Computed values

In₂Ga₂BAs₅ in I-4m2; DFT (PBEsol); formation energy: 0.0 eV/atom
LaEu2Al6Ge6 in P-31m; DFT (PBEsol); formation energy: -0.5 eV/atom